{"compound": "Ti2CuBe3 intermetallic", "space_group": "R-3m, #166", "method": "DFT-LDA", "energy of formation [eV/atom]": -0.16}
{"compound": "CsAlH2 (cesium aluminum hydride)", "space_group": "Cmcm, #63", "method": "r2SCAN meta-GGA", "energy of formation [eV/atom]": -0.26}
{"compound": "MgAlCr2O6 (magnesium aluminum chromium oxide)", "space_group": "R3, #146", "method": "DFT (PBE)", "energy of formation [eV/atom]": -2.32}
{"compound": "bcc V", "system": "non-spin-polarized", "method": "r2SCAN meta-GGA", "energy of formation [eV/atom]": 0.00}